Computed values

Within DFT-LDA, SrPdSb [I41md] is found to have a mean density of states in a window of roughly ±0.4 eV centred on E_F of 0.454 states/eV per atom.
the Hf2MoPtSi2 (010) surface [Pmc21, #26] (15.4 Å thick film) was studied in SCAN+rVV10, where its theoretical bandgap equals 0.00 eV.
BIr [P-6m2, #187] was studied in HSE06 hybrid DFT, where its theoretical bandgap equals 0.00 eV.
Within r2SCAN+D4, a nanosheet of BaBi2F12 [P-1, #2] (2-layer slab) is found to have an electron affinity χ of 7.51 eV.